First-principles data

Compound; Space group; Theory; Result
orthorhombic ordered Ac2Se0.5S2.5; #71; r2SCAN+rVV10; "electron density of states mass 1.1 m_e; effective density of conduction states at 300 K 2.7e+19 per cm³; distance to the next conduction band 2.04 eV; hole mass 1.6 m_e; hole density of states mass 4.9 m_e; effective density of valence states at 300 K 2.7e+20 per cm³"
triclinic HgMnI3; #2; r2SCAN+U+rVV10; "electron density of states mass 3.7 m_e; effective density of conduction states at 300 K 1.8e+20 per cm³; distance to the next conduction band of its spin 0.03 eV; hole mass 2.5 m_e; hole density of states mass 3.9 m_e; effective density of valence states at 300 K 1.9e+20 per cm³"
monoclinic CsPbNpTe3; #11; r2SCAN+rVV10; "electron density of states mass 0.77 m_e; effective density of conduction states at 300 K 1.7e+19 per cm³; distance to the next conduction band of its spin 0.66 eV; distance to the conduction bottom of the other spin 0.03 eV; hole mass 0.83 m_e; hole density of states mass 2.2 m_e"
rhombohedral Rb2BaCr2O8; #166; DFT-r2SCAN; "electron density of states mass 7.6 m_e; effective density of conduction states at 300 K 5.3e+20 per cm³; distance to the next conduction band 0.11 eV; hole mass 4.5 m_e; hole density of states mass 5.8 m_e; effective density of valence states at 300 K 3.5e+20 per cm³"
triclinic C10H9Cl2N3O5; #2; r2SCAN+rVV10; "electron density of states mass 18 m_e; effective density of conduction states at 300 K 2e+21 per cm³; distance to the next conduction band 0.13 eV; hole mass 9.7 m_e; hole density of states mass 9.5 m_e; effective density of valence states at 300 K 7.3e+20 per cm³"
orthorhombic BaNb2Xe5F22; #69; DFT-r2SCAN; "electron density of states mass 1.5 m_e; effective density of conduction states at 300 K 4.6e+19 per cm³; distance to the next conduction band 0.25 eV; hole mass 4.4 m_e; hole density of states mass 5.1 m_e; effective density of valence states at 300 K 2.9e+20 per cm³"
Zn4Se3S; P-43m; DFT-r2SCAN; "electron density of states mass 0.15 m_e; effective density of conduction states at 300 K 1.4e+18 per cm³; distance to the next conduction band 1.20 eV; hole mass 0.69 m_e; hole density of states mass 2.0 m_e; effective density of valence states at 300 K 7.3e+19 per cm³"
Tl2EuP4O12; I-4; DFT-r2SCAN; "electron density of states mass 2.0 m_e; effective density of conduction states at 300 K 7e+19 per cm³; distance to the next conduction band of its spin 0.67 eV; distance to the conduction bottom of the other spin 0.05 eV; hole density of states mass 26 m_e; effective density of valence states at 300 K 3.3e+21 per cm³"
triclinic C12H24Ca2CoN6O24; #2; r2SCAN+U+rVV10; "electron density of states mass 10 m_e; effective density of conduction states at 300 K 8.3e+20 per cm³; distance to the next conduction band of its spin 0.07 eV; distance to the conduction bottom of the other spin 0.02 eV; hole density of states mass 8.8 m_e; effective density of valence states at 300 K 6.5e+20 per cm³"
monoclinic Na3Sr2PaS6; #12; r2SCAN+rVV10; "electron density of states mass 21 m_e; effective density of conduction states at 300 K 2.4e+21 per cm³; distance to the next conduction band 0.15 eV; hole mass 1.8 m_e; hole density of states mass 4.6 m_e; effective density of valence states at 300 K 2.5e+20 per cm³"
tetragonal Sr3EuCl8; #139; r2SCAN+rVV10; "electron density of states mass 0.69 m_e; effective density of conduction states at 300 K 1.4e+19 per cm³; distance to the next conduction band of its spin 0.07 eV; distance to the conduction bottom of the other spin 0.20 eV; hole density of states mass 18 m_e; effective density of valence states at 300 K 1.9e+21 per cm³"
CaYCuSe3; Cmcm; DFT-r2SCAN; "electron density of states mass 0.93 m_e; effective density of conduction states at 300 K 2.2e+19 per cm³; distance to the next conduction band 0.23 eV; hole mass 0.93 m_e; hole density of states mass 1.2 m_e; effective density of valence states at 300 K 3.1e+19 per cm³"
monoclinic RbHP2O6; #15; DFT-r2SCAN; "electron density of states mass 0.54 m_e; effective density of conduction states at 300 K 1e+19 per cm³; distance to the next conduction band 1.93 eV; hole mass 9.9 m_e; hole density of states mass 14 m_e; effective density of valence states at 300 K 1.4e+21 per cm³"
NaBeCrSe3; Cmcm; DFT-r2SCAN; "electron density of states mass 3.7 m_e; effective density of conduction states at 300 K 1.8e+20 per cm³; distance to the next conduction band of its spin 0.42 eV; hole mass 0.64 m_e; hole density of states mass 2.5 m_e; effective density of valence states at 300 K 9.8e+19 per cm³"
orthorhombic Y2Te2S; #72; r2SCAN+rVV10; "electron density of states mass 0.47 m_e; effective density of conduction states at 300 K 8.1e+18 per cm³; distance to the next conduction band 0.97 eV; hole mass 0.31 m_e; hole density of states mass 0.37 m_e; effective density of valence states at 300 K 5.6e+18 per cm³"
α-iodic acid; -; r2SCAN+rVV10; "electron density of states mass 2.0 m_e; effective density of conduction states at 300 K 7.3e+19 per cm³; distance to the next conduction band 0.06 eV; hole mass 3.1 m_e; hole density of states mass 4.8 m_e; effective density of valence states at 300 K 2.6e+20 per cm³"
triclinic C10H8ClCuN2S; #2; r2SCAN+rVV10; "electron density of states mass 7.8 m_e; effective density of conduction states at 300 K 5.5e+20 per cm³; distance to the next conduction band 0.06 eV; hole mass 13 m_e; hole density of states mass 10 m_e; effective density of valence states at 300 K 8.4e+20 per cm³"
monoclinic K3Sm2YSe6; #12; r2SCAN+rVV10; "electron density of states mass 1.4 m_e; effective density of conduction states at 300 K 4e+19 per cm³; distance to the next conduction band 0.37 eV; hole mass 0.72 m_e; hole density of states mass 1.4 m_e; effective density of valence states at 300 K 4e+19 per cm³"
monoclinic LiCe(CN2)2; #11; DFT-r2SCAN; "electron density of states mass 24 m_e; effective density of conduction states at 300 K 3e+21 per cm³; distance to the next conduction band of its spin 0.00 eV; hole density of states mass 24 m_e; effective density of valence states at 300 K 2.9e+21 per cm³; distance to the next valence band of its spin 0.02 eV"
monoclinic Mg3Al2N4; #15; DFT-r2SCAN; "electron density of states mass 0.30 m_e; effective density of conduction states at 300 K 4e+18 per cm³; distance to the next conduction band 1.54 eV; hole mass 1.6 m_e; hole density of states mass 4.6 m_e; effective density of valence states at 300 K 2.5e+20 per cm³"
triclinic lithium ditungstate; #2; DFT-r2SCAN; "electron density of states mass 6.0 m_e; effective density of conduction states at 300 K 3.7e+20 per cm³; distance to the next conduction band 0.17 eV; hole mass 8.2 m_e; hole density of states mass 11 m_e; effective density of valence states at 300 K 9.5e+20 per cm³"
cubic Cs2SrGeCl6; #225; r2SCAN+rVV10; "electron density of states mass 1.6 m_e; effective density of conduction states at 300 K 5.1e+19 per cm³; distance to the next conduction band 0.34 eV; hole mass 0.99 m_e; hole density of states mass 2.3 m_e; effective density of valence states at 300 K 8.8e+19 per cm³"
orthorhombic Sr3In2P4; #58; r2SCAN+rVV10; "electron density of states mass 0.20 m_e; effective density of conduction states at 300 K 2.3e+18 per cm³; distance to the next conduction band 0.06 eV; hole mass 0.48 m_e; hole density of states mass 0.71 m_e; effective density of valence states at 300 K 1.5e+19 per cm³"
monoclinic silver dithionate; #14; DFT-r2SCAN; "electron density of states mass 2.3 m_e; effective density of conduction states at 300 K 8.5e+19 per cm³; distance to the next conduction band 0.62 eV; hole mass 6.1 m_e; hole density of states mass 10 m_e; effective density of valence states at 300 K 8.2e+20 per cm³"